First-principles data

Formula	Symmetry	Case	Method	Result
CaMgO2	R-3m	-	GGA-PBE	density ρ 3.385 g/cm3; average nearest-neighbor distance 2.244 Å
monoclinic Sr2RuSnO6 (strontium ruthenium tin oxide)	C2/m	+2% isotropic strain within the (100) plane	GGA-PBE	a-axis length 9.823 Å; b-axis lattice constant 5.798 Å; unit-cell edge length c 5.887 Å; density ρ 6.024 g/cm3; average nearest-neighbor distance 2.133 Å; shortest center-to-vertex distance in the O coordination polyhedron 2.012 Å